Computed values

Crystal & Case & Theory & Near-Fermi-level density of states (DOS, window half-width ≈ 0.2 eV) [states/eV per atom] & Total energy per atom referenced to zero strain [meV/atom] & avg. in-plane σ_2D (tension > 0) [N/m] \\
\hline
RuPd4AlI2 & nanosheet, +3% in-plane biaxial strain & GGA-PBEsol & 0.975 & 13.06 & 2.996 \\